Calculated properties

WPtAu (P4/nmm), (100) surface, 6.9 Å film | HSE06 (remark: doubtful: it includes the strain energy of another functional's geometry) | specific surface energy 2.3 J/m²
Ca2GaIrO6 (C2/m) | r2SCAN+rVV10 | N(E) within ~0.4 eV of E_F 0.321 states/eV per atom | spin polarization P close to the Fermi level -81.05 % | largest atomic spin magnetic moment 0.929 μB
Cd2Cl6Mg, neutral Cl vacancy defect (next to 1 Cd and 2 Mg) in a sheet, 27-atom simulation cell, with respect to the elemental phases | MS1 (remark: doubtful: it includes the strain energy of another functional's geometry) | formation enthalpy 3.5 eV
Al4AsGa2Sb5 (C2), neutral Sb vacancy defect (site 1 of 5), 36-atom simulation cell, with respect to the elemental phases | r2SCAN | formation enthalpy 3.6 eV
Al5As6In (P1), neutral Al-on-As antisite (site 3 of 3), 36-atom simulation cell | PBEsol (remark: doubtful: the moment doesn't fit the electron count, so bands are partly filled on this k-mesh) | calculated widest gap in the density of states around E_F 0.558 eV | calculated electronic gap between occupied and empty levels 0.000 eV
ordered Zr0.75Ti0.25N (I4/mmm) | HISS | N(E) within ~0.4 eV of E_F 0.328 states/eV per atom
AgFSrTe (P4/nmm), (100)-oriented surface, 6.4 Å slab | LDA | conduction band minimum below the vacuum level 2.6 eV
Mo3S5Te (Cm), 2D sheet, 2 layers thick | rVV10 (remark: doubtful) | conduction band minimum below the vacuum level 4.0 eV
ThPo2Br2 (C2/m), (001) surface, 6.7 Å film | HSEsol (remark: doubtful: this k-mesh is coarse for a metal) | ionization potential 5.6 eV
ordered MgS0.5Te0.5 (I-42d), (110)-oriented surface, 8.6 Å slab | HISS | calculated energy band gap 3.8 eV
Br6CaSn2 (C2/m), 2D sheet, layer number N = 1 | LDA | ionization potential 6.7 eV
Ag2Ga4Sc3 (C2/m) | r2SCAN | N(E) within ~0.2 eV of E_F 0.536 states/eV per atom
NbWSSe3 (Pmn21), Cl substituting for S, 1 in 4 | r2SCAN+D3(BJ) | a 3.344 angstrom | b-axis lattice constant 5.797 angstrom | c lattice constant 12.77 angstrom | ⟨d⟩ from the doped site to its 3 NNs 2.517 angstrom | ΔV_atom/V_atom -0.265 %
LiNi2Zr2 (P4/mbm) | optPBE-vdW | N(E) within ~0.4 eV of E_F 0.834 states/eV per atom
In4AlP4Sb (Cm), neutral In vacancy (site 1 of 4), 30-atom cell | PBEsol (remark: doubtful: the moment doesn't fit the electron count, so bands are partly filled on this k-mesh) | total magnetization of the cell 0.767 μB | largest atomic spin magnetic moment 0.112 μB
Cu2Rh3Y (P6/mmm), La on the Y site, 1 in every 6 substituted | r2SCAN | a 5.235 angstrom | c lattice constant 4.026 angstrom | ⟨d⟩ from the doped site to its 18 NNs 3.237 angstrom | ΔV_atom/V_atom 0.738 %
CdCoC2O6 (R-3) | r2SCAN (remark: doubtful) | calculated widest gap in the density of states around E_F 1.577 eV
ordered PtIn0.75Ga0.25 (Fmmm) | r2SCAN | c lattice constant 13.44 angstrom | mass per unit volume 14.56 g/cm3 | average distance from each atom to its closest neighbor 2.774 angstrom | avg. distance from In to its 12 NNs 2.950 angstrom
Br6MnRb4 (R-3c), neutral Rb vacancy defect (6-fold site), 44-atom simulation cell, with respect to the elemental phases | PET-OMat-S (machine-learned potential) | formation enthalpy 2.9 eV
Hf2S6Sn, neutral S vacancy defect in a sheet, 36-atom simulation cell, with respect to the elemental phases | r2SCAN | formation enthalpy 1.8 eV
Zn2SiGeAs4 (Ama2) | r2SCAN | formation energy -0.2 eV atom⁻¹
AlMgNbRu (F-43m), (110)-oriented surface, 13.3 Å slab | WC | workfunction 3.8 eV
InAl6Sb7 (R3m), neutral Sb vacancy (site 6 of 7), 42-atom cell | r2SCAN | calculated electronic gap between occupied and empty levels 0.000 eV
K2S4SrZn2 (C2/m) | vdW-DF3-opt1 (remark: doubtful: it includes the strain energy of another functional's geometry) | formation energy -1.4 eV atom⁻¹